| crystal | case | theory | remark | result |
|---|---|---|---|---|
| reaction Rh(acac)(cod)* → Rh(acac)* + cod* on Rh(211) precovered with 5.6 Al per nm² | 1.78 nm² cell, acac: acetylacetonate, cod: 1,5-cyclooctadiene | harmonic transition-state theory on RPBE//rev-vdW-DF2 | it may split as it lands; may be too fast, as any rise to the separated fragments isn't counted | log₁₀ of the forward rate constant kf (s⁻¹) at 200 °C 5.8; log₁₀ of the forward rate constant kf (s⁻¹) at 300 °C 7.2; log₁₀ of the forward rate constant kf (s⁻¹) at 400 °C 8.2 |
| dimerized Si0.5Ge0.5(100)-(2×1) with all dimer atoms singly capped by hydrogen | etch step (*GeH)(*Si)2SiH + Cl2(g) → (*Si)2SiHCl + *GeHCl (Cl2 breaking the Si-Ge dimer bond), initial coordination shell of Si: H at 1.49 Å, two Si at 2.35 and 2.36 Å, Ge at 2.46 Å, rupture of the 2.46 Å bond, supercell area 1.22 nm² | rev-vdW-DF2//r2SCAN+rVV10 | not checked against measurements; one random arrangement of the alloy | initial-state adsorption energy Ead (negative for binding) -0.28 eV; reaction energy at the most favourable site found (product relative to separated reactants) -3.20 eV |
| amorphous indium gallium zinc oxide with an atomic ratio of In:Ga:Zn = 3:1:1 | In atom (bonded to 4 O and 1 H; to 5 O without the defect; 1.86 Å from the defect) at interstitial H (charge -1; as H on metal; nearest metals In at 1.8 Å, In at 1.9 Å, In at 3.1 Å, In at 3.3 Å and Ga at 3.4 Å) | r2SCAN | such values missed their lab check, which had only other elements; a learned potential made the glass; usually not the lowest form at this charge | indium-115 quadrupolar coupling C_Q -207 MHz; EFG asymmetry parameter η 0.31 |
| β-silicon nitride | N monovacancy adjacent to a C dopant on a Si site, on N bonded to 3 Si at 1.74 Å on average, magnetization 0 μB per cell at charge -1 and 1 μB per cell at charge -2, not the lowest-energy form at charge -1 | r2SCAN + one-dimensional multiphonon theory with HSE06 coupling | other routes probably dominate; such values missed their lab check badly, and real capture can be far faster | hole capture cross section by direct multiphonon emission at 300 K for the defect in charge state -2 3.8e-24 cm² |